Simulation summary

At the rev-vdW-DF2 level, Mo(W) in α-Si₂W (-1.2% biaxial strain in the (001) plane, 1/9 doping) shows an average DOS within approximately ±0.4 eV of the Fermi level of 0.139 states/eV per atom.
At the PBEsol level, Hf(Zr) in AsCuSiZr (P4/nmm) (site fraction 1/8) shows an average DOS within approximately ±0.4 eV of the Fermi level of 0.194 states/eV per atom.
According to PBE, V(Zr)⁰ in NaCl-type AsZr (32-site supercell) has an average DOS within approximately ±0.4 eV of the Fermi level of 0.469 states/eV per atom.
At the PBE level, Sb substituting for Te (next to 3 Mo) in MoVTe4 (P-6m2) (25% Sb) shows an average DOS within approximately ±0.4 eV of the Fermi level of 0.699 states/eV per atom, a spin polarisation in the vicinity of the Fermi level of -10.07 %, a cell spin magnetic moment of 0.763 Bohr magnetons and a highest spin moment of any atom of 0.775 Bohr magnetons.
At the rev-vdW-DF2 level, P(Se) (next to 3 Mo) in MoS₂Se₂Ta (R3m) (site fraction 1/8) shows an average DOS within approximately ±0.4 eV of the Fermi level of 0.470 states/eV per atom.
According to r2SCAN, Te(Br) (next to 1 Cr and 2 Cu) in Br₄CrCu (P2/m) (site fraction 1/16) has an average DOS within approximately ±0.4 eV of the Fermi level of 0.451 states/eV per atom, a spin polarisation in the vicinity of the Fermi level of 81.07 %, a cell spin magnetic moment of 11 Bohr magnetons and a highest spin moment of any atom of 3.118 Bohr magnetons.
According to LAK, Al₂CuRu (Cmmm) has an average DOS within approximately ±0.4 eV of the Fermi level of 0.278 states/eV per atom.
At the PBEsol level, As substituting for P in NiAs-type AlP (P63/mmc) (under -0.5% of biaxial strain in the (0001) plane, 1 in 36) (remark: doubtful) shows an average DOS within approximately ±0.4 eV of the Fermi level of 0.172 states/eV per atom.